Calculated properties

| crystal | space group | system | method | remark | surface energy per unit area [J/m2] | experiment |
|---|---|---|---|---|---|---|
| Dy2Sn2O7 | Fd-3m | (331) surface | r2SCAN | may be polar | 1.58 | - |
| Hf4IrTl | P4/mmm | (103) surface | r²SCAN+rVV10 | - | 1.82 | - |
| TaI4 (tantalum(IV) iodide) | C2/m | (100) surface plane | r²SCAN+rVV10 | - | 0.17 | - |
| Ag2HgGeTeS3 | Cm | (111) surface plane | r2SCAN | - | 0.27 | - |
| Be2Sn2As3P | C2 | (210) surface plane | r2SCAN | - | 0.91 | - |
| Sc4AsS4 | I4/m | (130) surface plane | r2SCAN | - | 0.67 | - |
| MnFe8 | I4/mmm | (101) surface plane | r2SCAN | - | 2.38 | - |
| Fe6Ga2B | P-62m | (11-21) surface plane | r2SCAN | - | 2.05 | - |
| α-trisilicon tetranitride | - | (0001) surface plane | r²SCAN+rVV10 | - | 2.96 | Si3N4 (phase not stated): mean surface energy = 1.8 J/m² (powder, clean, not oxidised) |
| BaSr3Ti4O12 | I4mm | (211) surface plane | r2SCAN | may be polar | 2.23 | - |
| BiOS | Cmce | (100) surface plane | r²SCAN+rVV10 | - | 0.59 | - |
| Sr4Cu2O7 | P21/c | (10-4) surface plane | r²SCAN+rVV10 | - | 1.08 | - |
| Ge3Te4 | R-3m | (01-15) surface plane | r2SCAN | - | 0.17 | - |
| LaTe2 (lanthanum ditelluride) | Pma2 | (111) surface plane | r²SCAN+rVV10 | - | 0.62 | - |
| rhombohedral lead niobate | R3m | (10-11) surface plane | r2SCAN | - | 0.88 | - |
| wurtz-stannite Cu2CdSiS4 | - | (120) surface plane | r2SCAN | - | 0.31 | - |
| NaSrLaF6 | P3 | (10-11) surface plane | r2SCAN | - | 0.66 | - |
| Sr2Cu5Al5 | Cmmm | (111) surface plane | r2SCAN | - | 1.17 | - |
| ordered Hf0.75Ti0.25O2 | I-42m | (001) surface plane | r2SCAN | - | 1.33 | - |
| Cr5Se8 | C2/m | (42-3) surface plane | r2SCAN | - | 0.53 | - |
| BiSb2Te4 | R-3m | (0001) surface plane | r²SCAN+rVV10 | - | 0.19 | - |
| Tb5S7 | C2/m | (001) surface plane | r²SCAN+rVV10 | - | 0.84 | - |
| K2Zn(NH2)4 (potassium ammonozincate) | P-1 | (001) surface plane | r²SCAN+rVV10 | - | 0.22 | - |
| MnTaO4 | P-1 | (001) surface plane | r2SCAN | - | 0.85 | - |
| A15 V3As | Pm-3n | (110) surface | r2SCAN | - | 2.34 | - |
| Ag3BO3 (silver(I) orthoborate) | R-3c | (0001) surface plane | r²SCAN+rVV10 | - | 0.88 | - |
| LaGaTeO6 | P312 | (11-22) surface | r2SCAN | - | 1.18 | - |
| AsPO5 | P212121 | (001) surface | r²SCAN+rVV10 | - | 1.00 | - |
| Y2Ir2O7 (yttrium iridate) | Fd-3m | (111) surface plane | r2SCAN | - | 1.45 | - |
| LiCuZrTe3 | C2/m | (001) surface plane | r2SCAN | - | 0.15 | - |
| AgZn2InTe4 | I-42m | (001) surface | r2SCAN | - | 0.35 | - |
| Cu2HgSiS4 | Pmn21 | (230) surface plane | r²SCAN+rVV10 | perhaps lowered by a distortion | 0.48 | - |